Simulation summary

With r²SCAN+rVV10, we obtain for Hf3 O7 in P2₁/m a calculated density of 9.59 g/cm3, an E_compound − E_competing phases of 123 meV/atom and a cohesive energy (E_coh) of 7.36 eV/atom.
Calculations on B2 O2 S1 in Cm with DFT-HSE06 yield a calculated electronic band gap of 5.13 eV.